DFT results

We ran DFT (r2SCAN) on N1 Pb1 Sc3 (Pm$\bar{3}$m, No. 221) and found that its intrinsic resistivity at 300 K is 37.3 μΩ cm.
We ran DFT (r2SCAN) on Ca3TlN (Pm-3m) and found that its intrinsic resistivity at 300 K is 33.1 μΩ cm.